[DFT-r2SCAN] TiTa₂Ge₆ (#21): shear modulus μ = 116 GPa, E = 278 GPa, lateral contraction ratio ν = 0.20, crystal density = 9.81 g/cm3, bulk modulus −V(∂P/∂V) = 151 GPa, universal anisotropy = 0.10
[r2SCAN+rVV10 shifted to the HSE06 gap] Sr₂HfS₄ (#55): computed absorption threshold measured from the band-gap energy = 0.47 eV, direct absorption onset at α = 10 μm⁻¹ = 3.87 eV, α_direct at λ = 589 nm = 0.00 per μm, limiting efficiency of a 0.5-micrometre-thick solar cell based on the direct absorption spectrum = 5.4 %
[DFT-r2SCAN] CrTi₄Se₈ (#12): largest on-site spin moment (sphere-integrated) = 3.31 Bohr magnetons
[DFT-r2SCAN] Cu2AuAlSe4 (I-42m): unscreened Drude plasma energy = 2.94 eV, lowest plasmon energy ħω_pl = 1.93 eV, energy width of the transparent range above the plasmon = 1.10 eV, absorptance averaged over the solar spectrum in the opaque limit = 55 %, visible transmittance T_vis at a film thickness of 10 nm = 92 %, bandwidth of hyperbolic dispersion = 0.00 eV